First-principles data

r2SCAN+rVV10 predicts that CaSn2I6 (R-3m) has a mean Bader charge on calcium atoms of 1.52 e, a mean Bader charge on tin atoms of 0.96 e and a mean Bader charge on iodine atoms of -0.57 e.

DFT-r2SCAN predicts that SrLa2Pd4Ge4 (Immm) has a 4s orbital population per Ge atom (occupied states) of 1.4, a centroid of the occupied Ge 4s PDOS (E_F = 0) of -8.69 eV, a 4p orbital population per Ge atom (occupied states) of 3.0 and a centroid of the occupied Ge 4p PDOS (E_F = 0) of -2.61 eV.

r2SCAN+rVV10 gives monoclinic LiBaInBr4 (P21/m) a mean atomic volume of 31.1 Å^3/atom.

DFT-r2SCAN gives orthorhombic IrZn5 (Cmmm) a Zn–Zn nearest-neighbor distance of 2.66 Å and a d_NN(Ir–Zn) of 2.67 Å.

DFT-r2SCAN predicts that tetragonal NiRhIr4 (P4/mmm) has a DOS(E_F) of 0.96 per eV per atom.

DFT-r2SCAN predicts that tetragonal CaIrGeSi2 (I4mm) has a R(450 nm) of 51 %, a R(550 nm) of 54 %, a R(633 nm) of 57 % and a R(650 nm) of 58 %.

DFT-r2SCAN gives V4NiAuC2 (P-6m2) an average imaginary part of the interband relative permittivity (800–2500 nm) of 44.

DFT-r2SCAN gives trigonal PtAu2 (P-3m1) a density of states at the Fermi level with spin-orbit coupling of 0.42 per eV per atom.

r2SCAN+rVV10 gives orthorhombic Ba3Pd2P2 (Immm) an interband imaginary permittivity ε″ at 0.5 eV of 3.4, an interband imaginary permittivity ε″ at 0.75 eV of 4.7, an interband imaginary permittivity ε″ at 1 eV of 6.8, an interband imaginary permittivity ε″ at 1.25 eV of 13, an interband imaginary permittivity ε″ at 1.5 eV of 9.9 and an interband imaginary permittivity ε″ at 2 eV of 12.

r2SCAN+rVV10 gives monoclinic Ba5RhBr5 (C2/m) an effective mass of holes in the b direction of 0.52 m_0, an effective mass of holes in a direction inclined at 22° to [101] of 1.0 m_0 and an effective mass of holes in a direction inclined at 6° to [10−1] of 6.6 m_0.

r2SCAN+rVV10 predicts that cubic Na3VSe4 (P-43m) has a CBM effective mass of 4.00 m_0.

DFT-r2SCAN predicts that rhombohedral SrPdCuZn (R3m) has a R(450 nm) of 51 %, a R(550 nm) of 53 %, a R(633 nm) of 61 % and a R(650 nm) of 64 %.

DFT-r2SCAN predicts that monoclinic Fe4Ni5Pt (C2/m) has a (ρλ)_max (worst transport axis) of 13.0 ×10⁻¹⁶ Ω m² and a spin polarization of the current of 74 %.

r2SCAN+rVV10 predicts that Cs6RaCl8 (Fm-3m) has a mean atomic volume of 44.5 Å^3/atom.

DFT-r2SCAN gives CaRh12B6 (R-3m) an EFG tensor eigenvalue V_zz for Ca of -1.43 ×10²¹ V/m², a quadrupole asymmetry parameter for calcium of 0.00, a magnitude of C_Q(Ca) of 1.41 MHz, a highest ν_NQR(Ca) of 0.303 MHz, an EFG tensor eigenvalue V_zz for B of 0.61 ×10²¹ V/m² and a quadrupole asymmetry parameter for boron of 0.76.

DFT-r2SCAN predicts that tetragonal CaMg4Ge3 (P4/mmm) has a magnitude of C_Q(Mg) of 0.526 MHz and a highest ν_NQR(Mg) of 0.142 MHz.